Computed values

| Formula | Space group | Case | Theory | Remark | Result |
|---|---|---|---|---|---|
| bridged organosilica glass (SiCOH) with 25% CH₂ and 75% O bridges (simulated as Si₃₂C₁₆O₄₈H₃₂) | - | reaction Si-C + H2O → Si-OH + H-C of one molecule with one Si-C bond, representative scissile bond of 1.87 Å, attacked Si center bearing 2 O and 2 C, departing C bearing 2 H and 2 Si, angled 108°, 108° and 120° from that bond | rev-vdW-DF2 on r2SCAN+rVV10 geometries | barely checked against measurements; the glass is a bond-switching model; probably about 0.2 eV too low, to judge by coupled cluster on molecules | transition-state energy (relative to the free gas and the empty glass) 1.78 eV; activation barrier (from the molecule's lowest state beside the bond) 2.13 eV |
| aqueous-phase reaction Si(C₂H₄NO₂)₂(OH)₂ + H₂O → Si(C₂H₄NO₂)₂(OH)₃⁻ + H⁺ | - | ligand, in any protonation state: glycinate | ωB97M-V/SMD//B3LYP-D4 with 12 explicit outer waters plus a DLPNO-CCSD(T) correction found without them | the same calculation in ωB97M-V/SMD missed its lab check; the method's mean absolute error on like measurements is 1.9 log units | pKa at 25 °C 14.8 |
| gaseous Hnacnac | - | name: N,N'-dimethyl-2,4-pentanediimine (enamine) | r2SCAN-D4//ωB97X-D3(BJ) | this method's mean absolute error is over its lab check's limit | vertical ionization energy 6.89 eV |
| aqueous species Sc(SO₄)(H₂O)₅⁺ | - | pentagonal bipyramidal, singlet, ligand bound by 2 sulfuryl O; ligand, in any protonation state: sulfate | ωB97M-V/SMD//B3LYP-D4 with no outer waters | - | Wiberg bond order from Sc to the ligand's sulfuryl O 0.44; lowest Wiberg bond order from Sc to water 0.32; highest Wiberg bond order from Sc to water 0.36 |
| titanium(IV) carbide (TiC) | Fm3̄m | Zn dissolved, chemical potentials bounded by the elemental phases or spontaneous vacancy formation, competing compounds not considered | DFT-r2SCAN | this method missed its lab check | equilibrium activation energy of diffusion by C vacancies, from its most stable site (Ti-rich) 2.76 eV; equilibrium activation energy of diffusion by C vacancies, from its most stable site (C-rich) 3.56 eV |
| dissociation of adsorbed AlH₂Br into AlHBr* and H* on Al-terminated Al₃Ti(110) | - | - | r2SCAN+rVV10//rev-vdW-DF2 | the same calculation in rev-vdW-DF2 missed its lab check | activation barrier from the adsorbed reactant 0.44 eV; energy of the transition state relative to the gas-phase reactant -1.76 eV |
| gaseous Ga(CF3)3⁻ | - | doublet, anion of: tris(trifluoromethyl)gallium | ωB97X-D3(BJ) | - | Ga-C distance (center to ligand) 2.069 Å; smallest C-Ga-C angle 106 degrees; largest C-Ga-C angle 107 degrees |
| a Si dangling bond (backed by three C) near the interface of SiO2 on 4H-SiC(11-20) | - | 0.8 Å into the 4H-SiC from interface 2, total charge +1, reaction: Si-H + H in a bond of the channel → bare Si + H2 | DFT-HSE06 | one path at one site in one model; an end point may not be fully relaxed; a higher saddle may be missing; more than one step, with one saddle converged; the path dips below its start; this method missed its lab check | forward barrier 0.87 eV |
| gas-phase ion-pair formation e⁻ + TeH(NEtMe) → TeH⁻ + NEtMe⁺ (rearranged) + e⁻ | - | - | B2GP-PLYP-D3(BJ)//ωB97X-D3(BJ) | not checked against measurements | thermochemical threshold energy at 0 K 4.89 eV |
| initially clean TiN(100) surface with F added to a coverage of 11.2 × 10¹⁴ cm⁻² | - | recoil ejection of F from the surface, 6.43 eV F recoil perpendicular to and away from the surface, outermost site, 1 F–Ti surface bond, cell area 0.71 nm², 0 K, one run | r2SCAN molecular dynamics | - | magnetic moment within the F's atomic spheres (at 7.01 fs) 0.00 μB; magnetic moment within the F's atomic spheres (at 15.71 fs) 0.00 μB; magnetic moment within the F's atomic spheres (at 25.03 fs) 0.00 μB; magnetic moment within the F's atomic spheres (at 39.22 fs) 0.46 μB; magnetic moment within the F's atomic spheres (at 55.82 fs) 0.54 μB |
| a shorted capacitor of polar (Pca21) Hf0.5Zr0.5O2 (111) between Ru(0001) electrodes | - | 6 cation planes thick, ordered alloy, hcp Ru strained to fit the film, abrupt single-domain model, polarization counted from cubic fluorite, with 1 O removed for each outermost cation at its top interface, polarized away from the top interface | RPBE on r2SCAN+rVV10 geometries | the same calculation in HSE06 missed its lab check | electron barrier (interface that the polarization points away from) 1.39 eV; electron barrier (interface that the polarization points toward) 1.76 eV; hole barrier (interface that the polarization points away from) 2.74 eV; hole barrier (interface that the polarization points toward) 2.37 eV |
| the first transition state in the aqueous cleavage of the Zr-O bond of Zr(OH)3-OZr(OH)3 (a cluster model of ZrO2) by H2SO4 | - | 3 further explicit waters, etchant at 1 mol/L, its parts already together, a path on which the metal first binds the new group; at this point: Zr-O forms | ωB97M-V/SMD//B3LYP-D4 | - | Zr-O Wiberg bond order (bond to the leaving group) 0.51; intrinsic atomic orbital charge on the central Zr 1.79 e; intrinsic atomic orbital charge on the leaving O -0.81 e; Zr-O Wiberg bond order (forming bond) 0.09 |
| isolated Si⁰–Re⁰ atom pair | - | lowest electronic state found, relative to the separated-atom limit | scalar-relativistic CCSD(T) | not checked against measurements | interaction energy (0.25 Å apart) 9806.1 eV; interaction energy (0.3 Å apart) 6246.4 eV; interaction energy (0.6 Å apart) 818.6 eV; interaction energy (0.7 Å apart) 483.3 eV; interaction energy (0.8 Å apart) 299.4 eV |
| CHCHCHCHC* → CHCHCCHC* + H* on Co(0001) | - | - | optB88-vdW//rev-vdW-DF2 | the same calculation in rev-vdW-DF2 missed its lab check | activation barrier from the adsorbed reactant 0.66 eV |
| the reaction chain-C6* → CCCC* + C2* on Ru(0001) | - | chain-C6: a chain of bare carbon atoms | harmonic transition-state theory on r2SCAN+rVV10//rev-vdW-DF2 | the same calculation in rev-vdW-DF2 missed its lab check on barriers | log10 of the forward rate constant in s⁻¹ (200 °C) -1.8; log10 of the forward rate constant in s⁻¹ (300 °C) 0.6; log10 of the forward rate constant in s⁻¹ (400 °C) 2.4; log10 of the backward rate constant in s⁻¹ (300 °C, per site at unit coverages) 0.4 |
| gas-phase dissociation ZnMe2(PMe3)⁺ → ZnMe2 + PMe3⁺ | - | - | ωB97M-V//ωB97X-D3(BJ) | not checked against measurements | dissociation energy at 0 K 0.82 eV |
| amorphous In-Ga-Zn oxide (In:Ga:Zn = 2:1:3) | - | Zn atom (neighbours O at 1.85, 1.93 and 1.99 Å; nearest metal Zn at 2.96 Å; 1.96 Å from the defect) at an O vacancy (charge +1; the missing O was bonded to 1 Ga and 2 Zn; nearest metals Ga at 1.7 Å, Zn at 2.0 Å, Zn at 2.1 Å, Zn at 3.0 Å and Ga at 3.5 Å) | DFT-r2SCAN | a learned potential made the glass; this form is never the stable one in HSE06 | net s spin on the atom (in its PAW sphere) 0.009 electrons; net p spin on the atom (in its PAW sphere) 0.015 electrons; net d spin on the atom (in its PAW sphere) 0.008 electrons |
| W(CO)6 adsorbed on bare cubic TaN(100), distorted | - | coverage 0.65 per nm², intact | r2SCAN+rVV10 | a lower magnetic state wasn't used; the thin slab distorts; the surface is metastable, as it has a lower form | shortest bond from adsorbate C to surface Ta 2.05 Å; shortest bond from adsorbate O to surface Ta 2.11 Å; largest change in W-C bond length on adsorption 0.226 Å; largest change in C-O bond length on adsorption 0.136 Å |
| planar-constrained hexagonal h-ZnO with 16.7% of the cations replaced by Mg | - | epitaxially strained to the (0001) plane of the wurtzite phase at -1% biaxial strain, single Zn₄₀Mg₈O₄₈ SQS | DFT-PBEsol | not checked against measurements | lattice constant a 3.204 Å; lattice constant c 4.970 Å |
| Cs₅Cd₂Tl₁₁ | Amm2 | geometry optimized at the r²SCAN level, axis convention a < c < b | LAK | - | ballistic conductance per area (across the (111) plane) 0.192 ×10¹⁵ S/m² |
| isolated B⁰–P⁰ atom pair | - | lowest electronic state found, relative to the separated-atom limit | scalar-relativistic LDA | not checked against measurements | interaction energy (1.3 Å apart) -0.063 eV; interaction energy (1.4 Å apart) -2.423 eV; interaction energy (1.5 Å apart) -3.660 eV |
| Al₂O₃/Al₀.₂₅Ga₀.₇₅N(0001) | - | Ga atom (bonded to 4 N at 1.95 to 1.97 Å; 1.6 Å into the Al0.25Ga0.75N from the interface at the N face (000-1) of Al0.25Ga0.75N) in a stack | PBEsol ΔSCF on HSE06 geometries | atoms' shifts narrowly missed their lab check; one small model of the interface; the glass has partly ordered | core-level Ga 2p binding-energy shift (relative to the mean line inside the Al0.25Ga0.75N) 0.07 eV; initial-state part of the Ga 2p shift (relative to the mean line inside the Al0.25Ga0.75N) 0.02 eV; final-state (screening) part of the Ga 2p shift (relative to the mean line inside the Al0.25Ga0.75N) 0.05 eV |
| elemental silicon (Si) | - | Hᵢ–Pt_Si center, charge 0, Cs symmetry, atom: the defect's H, with 1 Pt as neighbours | DFT-r2SCAN | - | single-atom (Einstein) wavenumber (stiffest axis, with all other atoms held) 1986 cm-1; single-atom (Einstein) wavenumber (middle axis, with all other atoms held) 557 cm-1; single-atom (Einstein) wavenumber (softest axis, with all other atoms held) 552 cm-1 |
| rock-salt MgO with 4 Be for Mg in 16 formula units | - | one quasi-random cell, (001) film at -2% biaxial strain, space group P1 | r2SCAN+rVV10 | not checked against measurements | strain energy relative to the stress-free cell 13.3 meV per formula unit; mean in-plane stress (positive if tensile) -6.1 GPa |
| rutile (titanium(IV) oxide) | - | Ag_Ti, total magnetic moment 1 μB for q = -2 and 0 μB for q = -3 | HISS | depends on the cell's size; the host also self-traps holes; such values missed their lab check | vertical emission energy if radiative (hole capture at charge -3) 1.49 eV; vertical photoionization energy (hole release from charge -2) 3.37 eV |
| clean (111) surface of aluminum | - | surface Al atom (bonded to 9 Al, and to Ga of the adsorbate; 0.1 Å above the adsorbate-free surface's top heavy atom; one of 2 alike) beside reacted GaMe3 (split into C2H6Ga (on Al) and CH3 (on Al)), at a coverage of 0.91/nm² | RPBE ΔSCF on r2SCAN+rVV10 geometries | its lab check passed, but had no case like this; other products may be lower | core-level Al 2p3/2 binding energy (from the Fermi level, calibrated to one measured line) 72.53 eV; core-level Al 2p3/2 binding-energy shift (relative to the substrate's own line) -0.11 eV |
| the second transition state in the aqueous cleavage of the Si-Ge bond of Si(GeH3)(OH)2-GeH3 (a cluster model of SiGe) by water (helped by H3PO4) | - | 3 further explicit waters, etchant at 1 mol/L, associative path; at this point: Si-Ge breaks and H transfer | ωB97M-V/SMD//B3LYP-D4 | - | Si-Ge Wiberg bond order (bond to the leaving group) 0.36; intrinsic atomic orbital charge on the central Si 1.42 e; intrinsic atomic orbital charge on the leaving Ge -0.27 e |
| AlMe3 adsorbed on α-cristobalite SiO2(101) with 4.9 Si-CH3 per nm² | - | 0.61 intact molecules per nm² | RPA@PBEsol//r2SCAN+rVV10 | not checked against measurements; counts from the monomer, though the vapour can be largely dimers | adsorption energy (negative if bound) -0.26 eV |
| gas-phase dissociation FeCpEt(CO)⁻ (rearranged) → FeEt(CO) + Cp⁻ | - | - | ωB97M-V//ωB97X-D3(BJ) | not checked against measurements; the double hybrid and the other functionals disagree | dissociation energy at 0 K 2.32 eV |
| electron-attachment-induced dissociation of gaseous OH into O⁻ and a neutral hydrogen atom | - | - | ωB97M-V//ωB97X-D3(BJ) | not checked against measurements | thermochemical threshold energy at 0 K 2.92 eV |
| InGaZnO₄ with an amorphous structure | - | Zn atom (with a share of the trapped electrons; neighbours O at 1.96, 2.00 and 2.18 Å; nearest metal Zn at 2.55 Å; 4.4 Å from the defect) at an O vacancy holding one H (charge -1; as H on metal; the missing O was bonded to 1 In, 2 Ga and 1 Zn; nearest metals Ga at 1.8 Å, Ga at 2.1 Å, In at 2.3 Å, Zn at 2.4 Å and In at 3.7 Å) | HSE06 on r2SCAN geometries | such values missed their lab check; a learned potential made the glass; metals trap two of the electrons, and in HSE06 such forms are almost never as stable as charge +1 | quadrupole coupling C_Q of ⁶⁷Zn -19.8 MHz; field-gradient asymmetry η 0.67 |
| clean (111) surface of rhodium | - | surface Rh atom (bonded to 9 Rh, and to O of the adsorbate; 0.1 Å above the adsorbate-free surface's top heavy atom) beside reacted HCOOH (split into CHO2 (on Rh) and H (on Rh)), at a coverage of 1.01/nm² | r2SCAN ΔSCF on r2SCAN+rVV10 geometries | other products may be lower | core-level Rh 3d5/2 binding energy (from the Fermi level, calibrated to one measured line) 307.06 eV; core-level Rh 3d5/2 binding-energy shift (relative to the substrate's own line) -0.16 eV; initial-state part of the Rh 3d5/2 shift (relative to the substrate's own line) -0.25 eV; final-state (screening) part of the Rh 3d5/2 shift (relative to the substrate's own line) 0.09 eV |